Simulation summary

With GGA-PBEsol, we obtain for a 2D sheet of ordered Mo0.75W0.25Te2 a formation energy from the elements of -0.17 eV/atom.